When gaseous Hf(MeCp)Me(OMe) (name: methoxo(methyl)(methylcyclopentadienyl)hafnium) is calculated with ωB97X-D3(BJ), the net Hirshfeld charge on the Hf atom is 0.53 e, the net Hirshfeld charge on the C₅H₄Me ligand is -0.07 e, the Hirshfeld fragment charge of the CH3 ligand is -0.25 e, the Hirshfeld charge of the OMe group is -0.21 e, the spin population (Hirshfeld) of the hafnium atom is 0.82 and the methylcyclopentadienyl Hirshfeld spin population is 0.14. When gaseous Hf(SH) (name: (sulfanyl)hafnium) is calculated with ωB97X-D3(BJ) (remark: the neutral has a lower form), the net Hirshfeld charge on the Hf atom is 0.18 e, the sum of Hirshfeld atomic charges over the SH fragment is -0.18 e, the spin population (Hirshfeld) of the hafnium atom is 0.98 and the Hirshfeld spin population on the sulfanyl ligand is 0.02. When gaseous HfCl3(OH) (name: trichloro(hydroxo)hafnium) is calculated with ωB97X-D3(BJ), the net Hirshfeld charge on the Hf atom is 0.72 e, the q<sub>Hirshfeld</sub> per Cl atom is -0.19 e and the Hirshfeld charge on the hydroxyl group is -0.15 e. When gaseous HfFCl (name: chlorofluorohafnium) is calculated with ωB97X-D3(BJ), the net Hirshfeld charge on the Hf atom is 0.49 e, the net Hirshfeld charge on the F atom is -0.28 e and the net Hirshfeld charge on the Cl atom is -0.22 e. When gaseous HfCl3(OAc) (name: (acetato)trichlorohafnium) is calculated with ωB97X-D3(BJ), the net Hirshfeld charge on the Hf atom is 0.70 e, the least positive Hirshfeld charge at a single Cl center is -0.20 e, the maximum Cl partial atomic charge (Hirshfeld) is -0.18 e and the Hirshfeld charge on the acetato ligand is -0.13 e. We ran ωB97X-D3(BJ) on gaseous Hf(OMe)4(NCMe) (name: (acetonitrile)tetramethoxohafnium) and found that its net Hirshfeld charge on the Hf atom is 0.79 e, its lowest charge on any coordinated methoxy group from Hirshfeld population analysis is -0.26 e, its most positive Hirshfeld (stockholder) charge on a coordinated methoxy group is -0.23 e and its Hirshfeld charge on the acetonitrile ligand is 0.23 e. When gaseous HfMeF3⁻ (doublet, anion of: trifluoro(methyl)hafnium) is calculated with ωB97X-D3(BJ), the net Hirshfeld charge on the Hf atom is 0.41 e, the Hirshfeld fragment charge of the CH3 ligand is -0.34 e, the least positive Hirshfeld charge at a single F center is -0.36 e, the maximum F partial atomic charge (Hirshfeld) is -0.35 e, the spin population (Hirshfeld) of the hafnium atom is 0.88 and the Hirshfeld spin population on the methyl ligand is 0.05. When gaseous HfCl4(SMe2) (name: tetrachloro(dimethyl sulfide)hafnium) is calculated with ωB97X-D3(BJ), the net Hirshfeld charge on the Hf atom is 0.55 e, the least positive Hirshfeld charge at a single Cl center is -0.21 e, the maximum Cl partial atomic charge (Hirshfeld) is -0.20 e and the Hirshfeld charge on the dimethyl sulfide ligand is 0.24 e. We ran ωB97X-D3(BJ) on gaseous HfCl4(NCMe) (name: (acetonitrile)tetrachlorohafnium) and found that its net Hirshfeld charge on the Hf atom is 0.60 e, its q<sub>Hirshfeld</sub> per Cl atom is -0.21 e and its Hirshfeld charge on the acetonitrile ligand is 0.25 e. When gaseous HfCl4(NH3) (name: amminetetrachlorohafnium) is calculated with ωB97X-D3(BJ), the net Hirshfeld charge on the Hf atom is 0.59 e, the q<sub>Hirshfeld</sub> per Cl atom is -0.21 e and the net charge on the ammine ligand from Hirshfeld population analysis is 0.26 e. We ran ωB97X-D3(BJ) on gaseous HfF2 (name: hafnium difluoride) and found that its net Hirshfeld charge on the Hf atom is 0.54 e and its q<sub>Hirshfeld</sub> per F atom is -0.27 e. We ran ωB97X-D3(BJ) on gaseous HfCl4(NCMe)⁺ (doublet, cation of: (acetonitrile)tetrachlorohafnium) and found that its net Hirshfeld charge on the Hf atom is 0.70 e, its least positive Hirshfeld charge at a single Cl center is -0.10 e, its maximum Cl partial atomic charge (Hirshfeld) is 0.07 e, its Hirshfeld charge on the acetonitrile ligand is 0.39 e, its spin population (Hirshfeld) of the hafnium atom is 0.01 and its minimum Hirshfeld atomic spin population ρ<sub>s</sub>(Cl) is 0.00.